HSE06 (partly with r²SCAN force constants) + T-matrix and Boltzmann transport gives interstitial Al in 4H-SiC (space group P63mc) (4H polytype, charge +1, no free-carrier scattering, averaged over directions) (remark: the same calculation in r2SCAN missed its lab check on dopants that give free carriers; the defect's scattering is probably a little low; from a small supercell, whose images affect the defect strongly) a κ_lat(300 K) at a defect concentration of 1×10¹⁷ cm⁻³ of 470 W/m-K, a κL at 300 K with 1 × 10¹⁸ defects/cm³ of 459 W/m-K, a 300 K lattice thermal conductivity at a defect density of 1E19 cm-3 of 383 W/m-K and a lattice thermal conductivity (LTC) with 1 × 10^20 defects/cm^3 at T = 300 K of 214 W/m-K.

r²SCAN + T-matrix and Boltzmann transport gives indium-site boron (BIn) in wurtzite indium nitride (space group P6_3mc) (q = +1, 1 unpaired electron, B displaced off-site, phonon–carrier scattering neglected, averaged over directions) (remark: this method missed its lab check on dopants that give free carriers; the defect's scattering is probably a little low; leaves out scattering by the defect's spin or reorientation) a κ_lat(300 K) at a defect concentration of 1×10¹⁷ cm⁻³ of 117 W/m-K, a κL at 300 K with 1 × 10¹⁸ defects/cm³ of 114 W/m-K, a 300 K lattice thermal conductivity at a defect density of 1E19 cm-3 of 92.2 W/m-K, a lattice thermal conductivity (LTC) with 1 × 10^20 defects/cm^3 at T = 300 K of 45.1 W/m-K and a phonon thermal conductivity at 300 K and a defect density of 1 × 10²¹ cm⁻³ of 14.7 W/m-K.

r²SCAN + T-matrix and Boltzmann transport gives silicon-site iridium (IrSi) in β-silicon nitride (charge state +1, free-carrier scattering neglected, directionally averaged) (remark: this method missed its lab check on dopants that give free carriers; the defect's scattering is probably a little low; rough, as it's largely extrapolated to long waves; this method makes the pure crystal's conductivity far too high) a phonon thermal conductivity at 300 K and a defect density of 1 × 10²¹ cm⁻³ of 14.9 W/m-K.

PBEsol (partly with r²SCAN force constants) + T-matrix and Boltzmann transport predicts that La on B's site in BN (space group F-43m) (charge +2, no free-carrier scattering, 1e20 defects/cm³) (remark: the same calculation in r2SCAN missed its lab check on dopants that give free carriers; the defect's scattering is probably a little low; from a small supercell, whose images affect the defect strongly) has a phonon thermal conductivity kph at 300 K for a Casimir length of 20 nm of 53.0 W/m-K, a phonon thermal conductivity kph at 300 K for a Casimir length of 100 nm of 119 W/m-K and a phonon thermal conductivity kph at 300 K for a Casimir length of 1000 nm of 186 W/m-K.

PBEsol (partly with r²SCAN force constants) + T-matrix and Boltzmann transport gives Co on Al's site in wurtzite AlN (space group P63mc) (charge +2, no free-carrier scattering, averaged over directions) (remark: the same calculation in r2SCAN missed its lab check on dopants that give free carriers; the defect's scattering is probably a little low; from a small supercell, whose images affect the defect strongly) a κ_lat(300 K) at a defect concentration of 1×10¹⁷ cm⁻³ of 312 W/m-K, a κL at 300 K with 1 × 10¹⁸ defects/cm³ of 308 W/m-K, a 300 K lattice thermal conductivity at a defect density of 1E19 cm-3 of 272 W/m-K, a lattice thermal conductivity (LTC) with 1 × 10^20 defects/cm^3 at T = 300 K of 158 W/m-K and a phonon thermal conductivity at 300 K and a defect density of 1 × 10²¹ cm⁻³ of 60.9 W/m-K.

r²SCAN + T-matrix and Boltzmann transport predicts that indium-site carbon (CIn) in zinc-blende indium phosphide (space group F-43m) (q = -1, C relaxed off-site, no electron–phonon scattering) (remark: this method missed its lab check on dopants that give free carriers; the defect's scattering is probably a little low; rough, as its electronic state depends on the k-points) has a κ_lat(300 K) at a defect concentration of 1×10¹⁷ cm⁻³ of 63.8 W/m-K, a κL at 300 K with 1 × 10¹⁸ defects/cm³ of 60.3 W/m-K, a 300 K lattice thermal conductivity at a defect density of 1E19 cm-3 of 42.9 W/m-K, a lattice thermal conductivity (LTC) with 1 × 10^20 defects/cm^3 at T = 300 K of 19.4 W/m-K and a phonon thermal conductivity at 300 K and a defect density of 1 × 10²¹ cm⁻³ of 8.03 W/m-K.